Calculated properties

compound, symmetry, case, method, remark, result
MgO, Fm-3m, "recoiling Mg atom, bonded to 6 O, 184-atom cell at 0 K", r2SCAN molecular dynamics, "this method missed its lab check in oxides; the damage is inferred, as a replacement chain ran right across the periodic cell", "Ed,min for any persistent damage (lowest of 10 recoil directions) 34.2 eV; lowest TDE for a Frenkel defect, not necessarily of the recoiling atom, of 10 directions sampled 34.2 eV"
Si3N4, -, "recoiling N atom, β-Si3N4 structure, on a threefold axis, bonded to 3 Si, 182-atom cell at 0 K", r2SCAN molecular dynamics, "not checked against measurements; the damage lies in a narrow window, as a stronger kick left none", "Ed,min for any persistent damage (lowest of 12 recoil directions) 13.7 eV"